Compound, Space group, System, Functional, Surface energy [J/m²]
Nb6SnSb, Pm-3, (111) face, r2SCAN, 2.07